## cubic TlTaO3 in #227
DFT-r2SCAN results
volume per atom: 15 Å^3/atom

## CuNiF8 in C2/c
DFT-r2SCAN results
bulk modulus K: 41 GPa

## hexagonal Ti6CuGa in #187
DFT-r2SCAN results
highest magnetic moment on any atom: 0.72 μ_B
magnetization: 0.00 T
unsigned degree of spin polarisation at E_F: 0.00 %
energy of the lowest non-ferromagnetic order relative to the ferromagnetic state: -8 meV per magnetic atom

## monoclinic GaNbSbO5 in #15
r²SCAN+rVV10 results
volume per atom: 12 Å^3/atom

## monoclinic Cr2O2(BO3) in #15
r²SCAN+U results
shear modulus of elasticity: 110 GPa
modulus of elasticity in tension: 282 GPa

## mazorite (Ba3(PO4)2)
DFT-HSE06 results
computed smallest direct band-gap energy E_g,dir: 7.10 eV

## Sr5P2O2 in Pnma
DFT-r2SCAN results
volume per atom: 26 Å^3/atom

## GaTiO3 in P21/m
r²SCAN+U results
ρ: 3.63 g/cm³
formation energy with respect to competing phases: 162 meV/atom

## tetragonal TaFe2Rh in #129
DFT-r2SCAN results
ρ: 12.03 g/cm³
formation energy with respect to competing phases: 27 meV/atom
cohesion energy: 5.92 eV per atom
electronic DOS g(E_F): 0.52 per eV per atom

## tetragonal Sr2YF7 in #79
DFT-r2SCAN results
computed smallest direct band-gap energy E_g,dir: 7.40 eV

## CdMn2UO6 in P-1
r²SCAN+U results
computed smallest direct band-gap energy E_g,dir: 0.87 eV

## AuIn2Sn in P-3m1
DFT-PBEsol results
ρ: 9.14 g/cm³
formation energy with respect to competing phases: 27 meV/atom
electronic DOS g(E_F): 0.37 per eV per atom

## orthorhombic MgAuAs in #62
DFT-r2SCAN results
shear modulus of elasticity: 27 GPa
modulus of elasticity in tension: 72 GPa

## hexagonal FeP3N6 in #186
r²SCAN+rVV10 results
magnetic moment per atom: 0.0 μB/atom

## trigonal FeSc2AlO6 in #157
r²SCAN+U results
E(trial's own order) − E(lowest order found, collinear or not): 15.6 meV per magnetic atom
energy lowering due to spin noncollinearity with the structure frozen: 19.7 meV per magnetic atom
spin-spin angle θ_ij of the nearest noncollinear pair: 120 °
energy lowering from the most stable collinear to a non-collinear spin structure: 15.6 meV per magnetic atom
noncoplanar stabilization energy relative to the most stable coplanar or collinear spin configuration: 0.0 meV per magnetic atom
E_FM − E_min (minimum over collinear and non-collinear orders): 220 meV per magnetic atom

## InGa2Ge3 in P3m1
DFT-r2SCAN results
formation energy with respect to competing phases: 25 meV/atom
cohesion energy: 3.26 eV per atom

## hexagonal HfBeSi in #194
DFT-r2SCAN results
shear modulus of elasticity: 127 GPa
modulus of elasticity in tension: 298 GPa

## monoclinic CrFe3As3 in #12
r²SCAN+rVV10 results
enthalpy of formation: -0.1 eV per atom

## trigonal Rb2LiSc3S6 in #164
r²SCAN+rVV10 results
volume per atom: 22 Å^3/atom

## rhombohedral PbGeF6 in #148
DFT-HSE06 results
computed bandgap: 6.8 eV

## cubic AlSiAsTe in #216, (211) face
DFT-r2SCAN results
remark: may be polar
γ_surf: 0.3 J m⁻²

## FeGa3N4 in P3m1
DFT-HSE06 results
computed smallest direct band-gap energy E_g,dir: 2.86 eV

## Y2VO5 in C2/c
r²SCAN+U results
volume per atom: 14 Å^3/atom

## BaGa2TiO6 in P-31m
DFT-r2SCAN results
magnetic moment per atom: 0.0 μB/atom